DFT results

Task: estimate the rev-vdW-DF2 result for N2 adsorbed on the Mo(110) surface with 2.3 preadsorbed Cp ligands per nm² (supercell area of 1.75 nm²) (remark: this method missed its lab check on clean surfaces).
Answer: E_ads (negative if bound) -1.62 eV

Q: What does r2SCAN+rVV10//rev-vdW-DF2 give for adsorbed CH3OH on Ru(10-15) with preadsorbed C2H5 at 5.9 per nm² (supercell area of 1.35 nm²) (remark: the same calculation in rev-vdW-DF2 missed its lab check on clean surfaces; the layer has a lower arrangement that the search missed; the search may have missed a lower arrangement of the layer)?
A: The E_ads (negative if bound) is -0.72 eV and the ΔΔE_ads vs. clean surface (positive = weaker binding) is 0.48 eV.